DFT (LDA) run on Y₃CuZn₂ (No. 164) finished: cell volume per atom = 20.5 Å^3/atom
DFT-PBEsol run on HfRuIr6 (P4/mmm) finished: incompressibility = 332 GPa